DFT results

Q: What does DFT-r2SCAN give for W substituting for Ti in TiAu2 (I4/mmm) (1 in 9)?
A: The lattice constant a is 3.432 Å, the lattice constant c is 8.586 Å, the mean distance from the doped site to its 10 nearest neighbours is 2.834 Å and the change in volume per atom is -0.122 %.

Task: estimate the DFT-r2SCAN result for V substituting for Nb in NbMnPd2 (P4/mmm) (1 in 8) (remark: doubtful).
Answer: lattice constant a 3.918 Å, lattice constant c 3.941 Å, mean distance from the doped site to its 12 nearest neighbours 2.757 Å and change in volume per atom -0.481 %